First-principles data

Task: estimate the r²SCAN+rVV10 result for orthorhombic KLiThTe3 (Cmcm).
Answer: Li–Te nearest-neighbor distance 2.75 Å, Th–Te nearest-neighbor distance 3.13 Å and K–Te nearest-neighbor distance 3.53 Å

Task: estimate the r2SCAN result for orthorhombic Ag2InS3 (Fdd2).
Answer: Ag–S nearest-neighbor distance 2.46 Å and In–S nearest-neighbor distance 2.46 Å

Q: What does r2SCAN give for monoclinic Co3Ni2Pt4 (C2/m)?
A: The Co–Ni nearest-neighbor distance is 2.54 Å and the Co–Pt nearest-neighbor distance is 2.55 Å.

Q: What does r²SCAN+rVV10 give for orthorhombic C4H10AuO2PSe2 (Iba2)?
A: The H–C nearest-neighbor distance is 1.09 Å, the C–O nearest-neighbor distance is 1.46 Å, the P–O nearest-neighbor distance is 1.58 Å, the P–Se nearest-neighbor distance is 2.18 Å and the Au–Se nearest-neighbor distance is 2.43 Å.

Task: estimate the r2SCAN result for Ca3Al3P (P21/m).
Answer: closest Al–Al contact distance 2.70 Å and Ca–P nearest-neighbor distance 2.91 Å

Task: estimate the r2SCAN result for tetragonal Sc6RuAl (I4/mmm).
Answer: Sc–Al nearest-neighbor distance 2.83 Å, Sc–Ru nearest-neighbor distance 2.83 Å and closest Sc–Sc contact distance 3.26 Å

Q: What does r2SCAN give for monoclinic CaLa3Rh2 (C2/m)?
A: The La–Rh nearest-neighbor distance is 2.81 Å and the Ca–Rh nearest-neighbor distance is 2.93 Å.

Q: What does r2SCAN give for BaCa2Si2 (P21/m)?
A: The closest Si–Si contact distance is 2.64 Å, the Ca–Si nearest-neighbor distance is 2.93 Å and the Ba–Si nearest-neighbor distance is 3.42 Å.